Computed values

GGA-PBEsol predicts that GeSi2N4 (Pm) has a mean distance from Ge to its 4 nearest neighbours of 1.813 Å.
GGA-PBE predicts that GeO6Si2 (C2, #5) has a mean distance from Ge to its 4 nearest neighbours of 1.755 Å and a mean distance from Si to its 4 nearest neighbours of 1.633 Å.
GGA-PBE predicts that HfGeSi4N8 (Pm) has a mean distance from Ge to its 4 nearest neighbours of 1.861 Å and a mean distance from Hf to its 4 nearest neighbours of 1.995 Å.
GGA-PBE predicts that GeN8Si4Zr (Pm, #6) has a mean distance from Ge to its 4 nearest neighbours of 1.842 Å and a mean distance from Zr to its 4 nearest neighbours of 2.001 Å.